With revPBE, we obtain for Co3 Pd2 in R-3m an electronic density of states near the Fermi level (within about 0.2 eV) of 0.938 states/eV per atom, a spin polarization near E_F of -67.91 % and a highest spin magnetic moment among all atomic sites of 1.980 μ_B.

With DFT (LDA), we obtain for Cl3 Cs1 Cu1 in P6_3/mmc an electronic density of states near the Fermi level (within about 0.2 eV) of 1.097 states/eV per atom and a highest spin magnetic moment among all atomic sites of 0.000 μ_B. Experiment gives Cl3 Cs1 Cu1 (hexagonal, P6122) an ordered moment of 0.58 μB (for Cu, 4.2 K).

Calculations on Ge2 Nb1 Si2 Ti1 in F222 with PW91 yield an electronic density of states near the Fermi level (within about 0.2 eV) of 0.297 states/eV per atom.

With DFT-r2SCAN, we obtain for Fe1 Nb1 O6 Sr2 in P4/mmm an electronic density of states near the Fermi level (within about 0.2 eV) of 0.141 states/eV per atom, a spin polarization near E_F of -50.48 % and a highest spin magnetic moment among all atomic sites of 4.005 μ_B.

Calculations on Hf3VWC5 in R3m (on the lattice of Ti3VWC5) with AM05 yield an electronic density of states near the Fermi level (within about 0.2 eV) of 0.280 states/eV per atom.

With DFT-PBEsol, we obtain for Br6 Rb2 Sb1 in Fm-3m (-2% (001) biaxial strain) an electronic density of states near the Fermi level (within about 0.2 eV) of 0.308 states/eV per atom, an energy relative to the unstrained structure of 2.033 meV/atom and a mean in-plane stress σ_∥ (positive = tensile) of -0.478 GPa.

Calculations on Ca1 Y1 in Pm-3m with DFT-PBE yield an electronic density of states near the Fermi level (within about 0.2 eV) of 1.674 states/eV per atom, an average Fermi velocity of 2.335 10⁵ m/s, an isotropic shear modulus μ (Hill approximation) of 12.61 GPa, a Hill Young's modulus E_H of 32.86 GPa, a c11 of 33.43 GPa and a c12 of 25.01 GPa.

Calculations on Co1 Ru1 Si4 in R-3m with SCAN yield an electronic density of states near the Fermi level (within about 0.2 eV) of 0.304 states/eV per atom.

With DFT (LDA), we obtain for C1 In1 Ta1 Zr1 in P-6m2 an electronic density of states near the Fermi level (within about 0.2 eV) of 0.356 states/eV per atom.

With PBE+D3(BJ), we obtain for Mg1 N2 Si1 in P-6m2 (using the MgGeN2 cell parameters) (remark: doubtful) an electronic density of states near the Fermi level (within about 0.2 eV) of 0.038 states/eV per atom.

Calculations on hexagonal FeGe in P6/mmm (applied [0001]–[1-100] shear of +2.4%) with WC yield an electronic density of states near the Fermi level (within about 0.2 eV) of 0.752 states/eV per atom, a spin polarization near E_F of -55.68 % and a highest spin magnetic moment among all atomic sites of 1.349 μ_B. In the lab, unstrained FeGe (hexagonal, P6/mmm) shows an ordered moment of 1.67 μB (for Fe, 4.2 K).

Calculations on In1 Li2 Sn1 in Fm-3m with DFT-PBEsol yield an electronic density of states near the Fermi level (within about 0.2 eV) of 0.292 states/eV per atom.